Simulation summary

[PET-MAD-S 1.6 (machine-learned potential)] tetragonal PdRhBaSb2 (P4/nmm): polycrystalline shear modulus in the Voigt-Reuss-Hill approximation = 30.12 GPa, aggregate Young's modulus Y (VRH) = 80.75 GPa, elastic stiffness c11 = 137.1 GPa, elastic stiffness c12 = 45.34 GPa, elastic stiffness c13 = 66.65 GPa, elastic stiffness c33 = 128.5 GPa
[PET-OMAD-S (machine-learned potential)] hexagonal Al6RuSi2 (P-62m): polycrystalline shear modulus in the Voigt-Reuss-Hill approximation = 36.86 GPa, aggregate Young's modulus Y (VRH) = 98.62 GPa, elastic stiffness c11 = 178.6 GPa, elastic stiffness c12 = 78.54 GPa, elastic stiffness c13 = 68.86 GPa, elastic stiffness c33 = 133.3 GPa
[PET-OMat-S (machine-learned potential)] rhombohedral Ga3ZnCo4 (R-3m): polycrystalline shear modulus in the Voigt-Reuss-Hill approximation = 80.05 GPa, aggregate Young's modulus Y (VRH) = 207.8 GPa, elastic stiffness c11 = 299.4 GPa, elastic stiffness c12 = 118.9 GPa, elastic stiffness c13 = 96.73 GPa, elastic stiffness c33 = 321.4 GPa
[SevenNet-0 (machine-learned potential)] tetragonal Ga4Cu3Sr2Ge (P-4m2): polycrystalline shear modulus in the Voigt-Reuss-Hill approximation = 10.68 GPa, aggregate Young's modulus Y (VRH) = 30.16 GPa, elastic stiffness c11 = 73.57 GPa, elastic stiffness c12 = 40.44 GPa, elastic stiffness c13 = 52.81 GPa, elastic stiffness c33 = 81.80 GPa